Calculated properties

Ga2Mg5Ba [Immm, no. 71] was studied in mTASK, where its DOS near E_F (about ±0.4 eV) equals 0.332 states/eV per atom.
A neutral Sc-on-Pd antisite (12-fold site) in ScPd5S [P4/mmm] (28-atom cell) was studied in LDA (VWN), where its DOS near E_F (about ±0.4 eV) equals 0.459 states/eV per atom.
Within GGA-PBEsol, Ga substituting for Zn in BaAg2Zn2 [I4/mmm] (1 in 10) is found to have a DOS near E_F (about ±0.4 eV) of 0.509 states/eV per atom.
Substitutional antimony on the bismuth site in Sc4BBi2 [I4/mmm, no. 139] (1 of 10 replaced) was studied in N12, where its DOS near E_F (about ±0.4 eV) equals 0.630 states/eV per atom.
NiPt4Co3 [I4/mmm, no. 139] was studied in GGA-PBEsol, where its DOS near E_F (about ±0.4 eV) equals 1.212 states/eV per atom, its spin polarization near E_F equals -48.76 % and its maximum site-projected spin moment equals 1.909 μ_B.
Substitutional silver on the palladium site in SnPdS4 [P2/m, no. 10] (12.5% Ag-doped) was studied in rVV10, where its DOS near E_F (about ±0.4 eV) equals 0.217 states/eV per atom.
Substitutional germanium on the silicon site (9-fold site) in Ni4ZrSc2Si4 [Immm, no. 71] (25% Ge-doped) was studied in HSE, where its DOS near E_F (about ±0.4 eV) equals 0.338 states/eV per atom.
Within rMS-RPBEl, Pt3Co [Pm-3m, no. 221] (remark: doubtful: the cells may be in different spin or electronic states, so their differences needn't come from the stated change) is found to have a DOS near E_F (about ±0.4 eV) of 1.369 states/eV per atom, a spin polarization near E_F of -49.60 % and a maximum site-projected spin moment of 2.185 μ_B. In the lab, Pt3Co (Pm-3m) shows an ordered moment of 1.64 μB (Cu3Au type, for Co, atomically ordered).